A F-for-Te substitution in GeNb₂Te₄ (P2₁/c) (at (0.44, 0.24, 0.12), Wyckoff 4e, for the growth condition that minimizes the defect's E_f) was studied in r2SCAN+rVV10 with HSE06 band edges, where its formation energy with the Fermi level at midgap equals 1.78 eV. Within r2SCAN+rVV10 with HSE06 band edges, a Ba interstitial in barium hexachloroplatinate (C2/c) (in equilibrium with the competing phases the host would decompose into) (remark: further charges may be stable) is found to have a formation energy with the Fermi level at midgap of 0.55 eV.